Computed values

1. trigonal SrRuTeO6 (P312, No. 149), P = 10 GPa: DFT (r2SCAN) mean atomic volume 12.9 Å3/atom
2. monoclinic ordered Sb2Se0.5Te2.5 (C2/m, No. 12): DFT (LDA) mean atomic volume 31.4 Å3/atom
3. tetragonal Ba3Hf2O7 (I4/mmm, No. 139): revPBE0 mean atomic volume 16.0 Å3/atom
4. trigonal Nb2VC3 (P-3m1, No. 164): DFT (r2SCAN) mean atomic volume 10.5 Å3/atom